First-principles data

formula & case & theory & remark & adsorption-induced change in the spin magnetic moment of the ferromagnetic slab [μB per molecule] \\
\hline
(0001) face of bare cobalt & ordered monolayer of the thiol C2H6S (R-SH → RS* + ½ H2, R = ethyl), 4.76 molecules per nm², 1 per cell & r2SCAN+rVV10 on rev-vdW-DF2 geometries & not checked against measurements; uncertain by about 0.2 μB & -0.1 \\